{"compound": "Ti2Fe2Rh2InAl", "space_group": "P-4m2", "method": "AM05", "DOS within ~0.2 eV of EF [states/eV per atom]": 0.185}